Simulation summary

Q: What does PET-OMAD-S+D3(BJ) (machine-learned potential) give for Ba3As2Sb (P-62m, hexagonal)?
A: The arithmetic mean of the Voigt and Reuss shear moduli is 15.25 GPa, the Young's modulus (Voigt–Reuss–Hill average) is 40.07 GPa, the C11 is 55.20 GPa, the C12 is 31.81 GPa, the C13 is 25.53 GPa and the C33 is 48.69 GPa.

Q: What does MACE-MPA-0 (machine-learned potential) give for Cd4Zn2Al (I4/mmm, tetragonal) (remark: doubtful: it relaxed to a cell whose proportions differ from the given one's by over 8%)?
A: The arithmetic mean of the Voigt and Reuss shear moduli is 5.49 GPa, the Young's modulus (Voigt–Reuss–Hill average) is 15.79 GPa, the C11 is 49.73 GPa, the C12 is 44.53 GPa, the C13 is 39.29 GPa and the C33 is 43.03 GPa.

Q: What does PET-MAD-S 1.6 (machine-learned potential) give for Sr2Zn2BiSbF2 (P4mm) (remark: doubtful: the cell is unstable against strain in DFT)?
A: The arithmetic mean of the Voigt and Reuss shear moduli is 24.59 GPa, the Young's modulus (Voigt–Reuss–Hill average) is 63.05 GPa, the C11 is 108.1 GPa, the C12 is 15.09 GPa, the C13 is 33.33 GPa and the C33 is 61.66 GPa.

Task: estimate the MACE-MPA-0 (machine-learned potential) result for PtPd5GeSi2 (Amm2, orthorhombic).
Answer: arithmetic mean of the Voigt and Reuss shear moduli 43.58 GPa, Young's modulus (Voigt–Reuss–Hill average) 120.5 GPa, isotropic Poisson ratio (VRH) 0.383, longitudinal wave velocity of the polycrystalline aggregate 4.662 km/s, transverse wave speed c_T in a polycrystalline solid 2.031 km/s and elastic-constant Debye temperature T_D 277.2 K

Task: estimate the PET-MAD-S 1.6 (machine-learned potential) result for Lu2ScInN4 (P4/mmm, tetragonal).
Answer: arithmetic mean of the Voigt and Reuss shear moduli 140.6 GPa, Young's modulus (Voigt–Reuss–Hill average) 333.9 GPa, C11 356.5 GPa, C12 87.31 GPa, C13 87.40 GPa and C33 363.0 GPa

Task: estimate the DFT (r2SCAN) result for GaCuO2 (C2/m, monoclinic).
Answer: arithmetic mean of the Voigt and Reuss shear moduli 64.91 GPa, Young's modulus (Voigt–Reuss–Hill average) 173.2 GPa, maximum zone-centre vibrational frequency of the computational cell 726.8 cm^-1, isotropic Poisson ratio (VRH) 0.334, longitudinal wave velocity of the polycrystalline aggregate 6.459 km/s and transverse wave speed c_T in a polycrystalline solid 3.222 km/s

Q: What does PET-MAD-S 1.6 (machine-learned potential) give for RhCu2Ga (P4/mmm, tetragonal)?
A: The arithmetic mean of the Voigt and Reuss shear moduli is 71.61 GPa, the Young's modulus (Voigt–Reuss–Hill average) is 186.8 GPa, the C11 is 220.6 GPa, the C12 is 156.6 GPa, the C13 is 114.2 GPa and the C33 is 223.2 GPa.

Task: estimate the MACE-MPA-0 (machine-learned potential) result for LaPdSn (P-6m2, hexagonal).
Answer: arithmetic mean of the Voigt and Reuss shear moduli 25.39 GPa, Young's modulus (Voigt–Reuss–Hill average) 67.57 GPa, C11 124.8 GPa, C12 84.18 GPa, C13 44.78 GPa and C33 64.16 GPa

Task: estimate the DFT (PBEsol) result for Ba2SrMg2As4 (C2/m, monoclinic).
Answer: arithmetic mean of the Voigt and Reuss shear moduli 27.25 GPa, Young's modulus (Voigt–Reuss–Hill average) 67.60 GPa, maximum zone-centre vibrational frequency of the computational cell 275.8 cm^-1, ΔH_mix relative to Ba3Mg2As4 (C2/m) and Sr3Mg2As4 (C2/m) -11.27 meV/atom, isotropic Poisson ratio (VRH) 0.240 and longitudinal wave velocity of the polycrystalline aggregate 4.098 km/s

Q: What does MACE-MPA-0 (machine-learned potential) give for Ti2MoGe2Si4 (C222)?
A: The arithmetic mean of the Voigt and Reuss shear moduli is 119.2 GPa, the Young's modulus (Voigt–Reuss–Hill average) is 289.9 GPa, the isotropic Poisson ratio (VRH) is 0.217, the longitudinal wave velocity of the polycrystalline aggregate is 7.591 km/s, the transverse wave speed c_T in a polycrystalline solid is 4.565 km/s and the elastic-constant Debye temperature T_D is 616.5 K.

Q: What does DFT (r2SCAN) give for calcium cyanamide (R-3m, rhombohedral)?
A: The arithmetic mean of the Voigt and Reuss shear moduli is 18.74 GPa, the Young's modulus (Voigt–Reuss–Hill average) is 51.93 GPa, the C11 is 104.4 GPa, the C12 is 38.47 GPa, the C13 is 56.52 GPa and the C33 is 216.7 GPa.

Q: What does PET-MAD-S 1.6 (machine-learned potential) give for ZnAl3 (C2/m)?
A: The arithmetic mean of the Voigt and Reuss shear moduli is 32.79 GPa, the Young's modulus (Voigt–Reuss–Hill average) is 85.86 GPa, the isotropic Poisson ratio (VRH) is 0.309, the longitudinal wave velocity of the polycrystalline aggregate is 5.544 km/s, the transverse wave speed c_T in a polycrystalline solid is 2.914 km/s and the elastic-constant Debye temperature T_D is 387.2 K.

Task: estimate the MACE-MPA-0 (machine-learned potential) result for HfTaN (Pmn2_1, orthorhombic).
Answer: arithmetic mean of the Voigt and Reuss shear moduli 90.22 GPa, Young's modulus (Voigt–Reuss–Hill average) 236.3 GPa, isotropic Poisson ratio (VRH) 0.310, longitudinal wave velocity of the polycrystalline aggregate 4.779 km/s, transverse wave speed c_T in a polycrystalline solid 2.509 km/s and elastic-constant Debye temperature T_D 343.2 K

Q: What does PET-OMat-S (machine-learned potential) give for Li3AgCl4 (R3m, rhombohedral)?
A: The arithmetic mean of the Voigt and Reuss shear moduli is 7.52 GPa, the Young's modulus (Voigt–Reuss–Hill average) is 20.47 GPa, the C11 is 33.72 GPa, the C12 is 18.44 GPa, the C13 is 18.25 GPa and the C33 is 44.92 GPa.

Q: What does PET-OMAD-S (machine-learned potential) give for platinum diselenide (Fd-3m, cubic)?
A: The arithmetic mean of the Voigt and Reuss shear moduli is 18.92 GPa, the Young's modulus (Voigt–Reuss–Hill average) is 48.03 GPa, the C11 is 56.68 GPa, the C12 is 23.75 GPa, the C44 is 20.75 GPa and the isotropic Poisson ratio (VRH) is 0.270.

Q: What does DFT (PBEsol) give for Sr3Sc2O5Se (P4/mmm)?
A: The arithmetic mean of the Voigt and Reuss shear moduli is 40.68 GPa, the Young's modulus (Voigt–Reuss–Hill average) is 106.1 GPa, the C11 is 177.5 GPa, the C12 is 101.6 GPa and the C13 is 48.44 GPa.

Q: What does SevenNet-0 (machine-learned potential) give for Pt6InAl (P4/mmm)?
A: The arithmetic mean of the Voigt and Reuss shear moduli is 42.03 GPa, the Young's modulus (Voigt–Reuss–Hill average) is 118.0 GPa, the C11 is 245.9 GPa, the C12 is 192.2 GPa, the C13 is 180.7 GPa and the C33 is 241.3 GPa.

Task: estimate the DFT (r2SCAN) result for tetragonal PdO (P42/mmc).
Answer: arithmetic mean of the Voigt and Reuss shear moduli 36.44 GPa, Young's modulus (Voigt–Reuss–Hill average) 102.4 GPa, C11 247.4 GPa, C12 99.24 GPa, C13 163.2 GPa and C33 352.8 GPa

Q: What does Stillinger-Weber (force field) give for Zn3Se2Te (I-4m2, tetragonal)?
A: The arithmetic mean of the Voigt and Reuss shear moduli is 31.08 GPa, the Young's modulus (Voigt–Reuss–Hill average) is 81.80 GPa, the C11 is 132.2 GPa, the C12 is 45.39 GPa, the C13 is 54.66 GPa and the C33 is 97.08 GPa.

Q: What does PET-OMAD-S (machine-learned potential) give for SbTe3Se2 (Pm, monoclinic)?
A: The arithmetic mean of the Voigt and Reuss shear moduli is 11.12 GPa, the Young's modulus (Voigt–Reuss–Hill average) is 30.78 GPa, the maximum zone-centre vibrational frequency of the computational cell is 161.0 cm^-1, the isotropic Poisson ratio (VRH) is 0.384, the longitudinal wave velocity of the polycrystalline aggregate is 3.011 km/s and the transverse wave speed c_T in a polycrystalline solid is 1.305 km/s.

Task: estimate the BEEF-vdW result for CuAu-ordered copper indium sulfide.
Answer: arithmetic mean of the Voigt and Reuss shear moduli 24.30 GPa, Young's modulus (Voigt–Reuss–Hill average) 64.26 GPa, C11 103.5 GPa, C12 29.23 GPa, C13 49.50 GPa and C33 78.34 GPa

Task: estimate the SevenNet-0 (machine-learned potential) result for Ta3W2N5 (P-6m2, hexagonal).
Answer: arithmetic mean of the Voigt and Reuss shear moduli 120.0 GPa, Young's modulus (Voigt–Reuss–Hill average) 320.8 GPa, C11 467.8 GPa, C12 248.0 GPa, C13 195.3 GPa and C33 777.3 GPa

Q: What does DFT (PBEsol) give for CaAl2Se4 (I-4, tetragonal)?
A: The arithmetic mean of the Voigt and Reuss shear moduli is 15.55 GPa, the Young's modulus (Voigt–Reuss–Hill average) is 39.55 GPa, the C11 is 74.74 GPa, the C12 is 17.03 GPa and the C13 is 20.92 GPa.

Q: What does SevenNet-l3i5 (machine-learned potential) give for ZrTiGe (I4/mmm, tetragonal)?
A: The arithmetic mean of the Voigt and Reuss shear moduli is 46.47 GPa, the Young's modulus (Voigt–Reuss–Hill average) is 123.8 GPa, the C11 is 162.2 GPa, the C12 is 105.8 GPa, the C13 is 92.15 GPa and the C33 is 200.8 GPa.

Q: What does PET-MAD-S 1.6 (machine-learned potential) give for HfNb3AuIn (P1)?
A: The arithmetic mean of the Voigt and Reuss shear moduli is 50.64 GPa, the Young's modulus (Voigt–Reuss–Hill average) is 135.6 GPa, the isotropic Poisson ratio (VRH) is 0.339, the longitudinal wave velocity of the polycrystalline aggregate is 4.290 km/s, the transverse wave speed c_T in a polycrystalline solid is 2.118 km/s and the elastic-constant Debye temperature T_D is 266.0 K.

Task: estimate the MACE-MPA-0 (machine-learned potential) result for Ti3Co2Ga3 (P-62m).
Answer: arithmetic mean of the Voigt and Reuss shear moduli 67.07 GPa, Young's modulus (Voigt–Reuss–Hill average) 174.2 GPa, C11 251.4 GPa, C12 116.3 GPa, C13 103.4 GPa and C33 176.2 GPa

Q: What does PET-OMAD-S (machine-learned potential) give for LaMo2Sn2C (P4/mmm, tetragonal)?
A: The arithmetic mean of the Voigt and Reuss shear moduli is 66.99 GPa, the Young's modulus (Voigt–Reuss–Hill average) is 171.8 GPa, the C11 is 269.8 GPa, the C12 is 73.89 GPa, the C13 is 91.88 GPa and the C33 is 157.4 GPa.

Q: What does GAM give for Hg3ZnTe4 (I-42m, tetragonal)?
A: The arithmetic mean of the Voigt and Reuss shear moduli is 13.25 GPa, the Young's modulus (Voigt–Reuss–Hill average) is 34.30 GPa, the C11 is 39.02 GPa, the C12 is 22.41 GPa, the C13 is 22.35 GPa and the C33 is 38.59 GPa.

Q: What does PET-OMat-S (machine-learned potential) give for VFe2ScN (P4/mmm)?
A: The arithmetic mean of the Voigt and Reuss shear moduli is 57.20 GPa, the Young's modulus (Voigt–Reuss–Hill average) is 146.1 GPa, the maximum zone-centre vibrational frequency of the computational cell is 646.2 cm^-1, the isotropic Poisson ratio (VRH) is 0.278, the longitudinal wave velocity of the polycrystalline aggregate is 5.508 km/s and the transverse wave speed c_T in a polycrystalline solid is 3.057 km/s.

Task: estimate the MACE-MPA-0 (machine-learned potential) result for Sc2TiSnO7 (Cm).
Answer: arithmetic mean of the Voigt and Reuss shear moduli 45.05 GPa, Young's modulus (Voigt–Reuss–Hill average) 120.5 GPa, isotropic Poisson ratio (VRH) 0.338, longitudinal wave velocity of the polycrystalline aggregate 6.840 km/s, transverse wave speed c_T in a polycrystalline solid 3.385 km/s and elastic-constant Debye temperature T_D 467.7 K

Task: estimate the SevenNet-0 (machine-learned potential) result for Cd4S3Te (Cmmm, orthorhombic).
Answer: arithmetic mean of the Voigt and Reuss shear moduli 18.79 GPa, Young's modulus (Voigt–Reuss–Hill average) 51.26 GPa, isotropic Poisson ratio (VRH) 0.364, longitudinal wave velocity of the polycrystalline aggregate 3.789 km/s, transverse wave speed c_T in a polycrystalline solid 1.752 km/s and elastic-constant Debye temperature T_D 207.1 K

Task: estimate the EAM (force field) result for Fe6Co2NiPd3 (C2/m).
Answer: arithmetic mean of the Voigt and Reuss shear moduli 48.70 GPa, Young's modulus (Voigt–Reuss–Hill average) 132.2 GPa, maximum zone-centre vibrational frequency of the computational cell 269.7 cm^-1, ΔH_mix relative to Fe2NiPd (Cmmm) and Fe2CoPd (Cmmm) 0.070 meV/atom, isotropic Poisson ratio (VRH) 0.357 and longitudinal wave velocity of the polycrystalline aggregate 4.884 km/s